| Crystal | Space group | Case | Functional | Remark | Result |
|---|---|---|---|---|---|
| half-Heusler HfCoBi | F-43m | at 300 K | DFT (r2SCAN) | - | κ_lat 21 W/(m·K); κ_lat without phonon-isotope scattering 21 W/(m·K); lattice thermal conductivity including grain-boundary scattering (100 nm grains) 13 W/(m·K); lattice thermal diffusivity αL 10 mm²/s; volumetric heat capacity at constant volume 2.03 MJ/(m³ K); specific-heat-weighted anharmonic phonon linewidth in percent of frequency 0.59 |
| NiO2 | P63mc, No. 186 | - | r2SCAN and r2SCAN+U and r2SCAN+U+rVV10 | signs depend on the cell's orientation | Pockels coefficient r51 0.34 pm/V; Pockels coefficient r33 -0.24 pm/V; Pockels coefficient r13 0.12 pm/V |
| La3WO6(BO3) | P63, No. 173 | - | DFT (r2SCAN) | - | Psp 37.5 μC cm⁻²; barrier height for polarisation switching, upper bound 19.3 meV/atom; upper bound on the polar well depth 19.3 meV/atom; upper bound on the theoretical polarization switching field 11.4 MV/cm; energy difference ΔE (non-polar reference minus polar structure) 19.3 meV/atom |
| Sr4MgFe2O6S2 | P-4m2, No. 115 | - | DFT (r2SCAN) | - | rms displacement of Sr along c at 298 K 0.077 angstrom; rms displacement of Sr perpendicular to c at 298 K 0.081 angstrom; rms displacement of Mg along c at 298 K 0.082 angstrom; rms displacement of Mg perpendicular to c at 298 K 0.099 angstrom; rms displacement of Fe along c at 298 K 0.073 angstrom; rms displacement of Fe perpendicular to c at 298 K 0.064 angstrom |
| Al2S3 | R-3c, No. 167 | T/K = 300 | DFT (r2SCAN) | - | cubic anharmonic force as a percentage of the harmonic force at classical thermal displacements 15; four-phonon share of heat-carrying phonon scattering in per cent 5; percentage contribution of tunneling to thermal conductivity 5 |
| SrAg2InGa | Imm2, No. 44 | - | DFT (r2SCAN) | - | ρ(300 K) 19.0 μΩ·cm |
| ottemannite Sn2S3 | Pnma | holes | r2SCAN with spin–orbit coupling | The undoped crystal's own electrons and holes change the coefficient by 10 μV/K or more up to 10¹⁹ per cm³ at 900 K, and the second set's often at heavier doping and lower temperature too. Those values hang on the gap, and on giving electrons and holes the same relaxation time. r2SCAN usually makes a gap too narrow. HSE06 gives these bands a gap of 1.24 eV | peak τ-scaled power factor σS²/τ at room temperature 8.0 ×10¹⁰ W/(m K² s); peak τ-scaled power factor σS²/τ at 600 K 17 ×10¹⁰ W/(m K² s); peak τ-scaled power factor σS²/τ at 900 K 25 ×10¹⁰ W/(m K² s) |
| RuAsP | Pmn21 | - | r2SCAN with spin–orbit coupling | The undoped crystal's own electrons and holes change the coefficient by 10 μV/K or more up to 10¹⁸ per cm³ at 600 K and up to 10¹⁹ at 900 K, and the second set's often at heavier doping and lower temperature too. Those values hang on the gap, and on giving electrons and holes the same relaxation time. r2SCAN usually makes a gap too narrow. HSE06 gives these bands a gap of 0.98 eV | intrinsic S at room temperature 320 μV K⁻¹; intrinsic S at 600 K 126 μV K⁻¹; intrinsic S at 900 K 39 μV K⁻¹ |
| cubic Cu3B7O13Br boracite | - | - | DFT (r2SCAN) | - | mean on-site interatomic force constant (IFC) for Cu 171 N/m; mean on-site interatomic force constant (IFC) for B 529 N/m; mean on-site interatomic force constant (IFC) for O 433 N/m; mean on-site interatomic force constant (IFC) for Br 45 N/m |
| inverse perovskite Yb3PbO | - | free holes | r2SCAN with spin–orbit coupling | The undoped crystal's own electrons and holes change the coefficient by 10 μV/K or more up to 10²¹ per cm³ at 300 K, up to 10²¹ at 600 K and up to 10²¹ at 900 K, and the second set's often at heavier doping and lower temperature too. Those values, of which some even have their sign reversed, hang on the overlap, and on giving electrons and holes the same relaxation time. r2SCAN can close a real gap; The holes are so heavy that they may hop rather than move in bands, which the calculation assumes | thermopower at room temperature for a doping level of 1e+18 cm⁻³ -65 μV K⁻¹; thermopower at room temperature for a doping level of 1e+19 cm⁻³ -65 μV K⁻¹; thermopower at room temperature for a doping level of 1e+20 cm⁻³ -66 μV K⁻¹; thermopower at room temperature for a doping level of 1e+21 cm⁻³ -72 μV K⁻¹ |
| NaAsS2 | P21/c | holes | HSE06 with spin–orbit coupling | - | thermopower at room temperature for a doping level of 1e+18 cm⁻³ 548 μV K⁻¹; thermopower at room temperature for a doping level of 1e+19 cm⁻³ 352 μV K⁻¹; thermopower at room temperature for a doping level of 1e+20 cm⁻³ 178 μV K⁻¹; thermopower at room temperature for a doping level of 1e+21 cm⁻³ 84 μV K⁻¹ |
| Rb2MgH4 | Pnma, No. 62 | free holes | HSE06 with spin–orbit coupling | - | peak τ-scaled power factor σS²/τ at room temperature 9.9 ×10¹⁰ W/(m K² s); peak τ-scaled power factor σS²/τ at 600 K 14 ×10¹⁰ W/(m K² s); peak τ-scaled power factor σS²/τ at 900 K 15 ×10¹⁰ W/(m K² s) |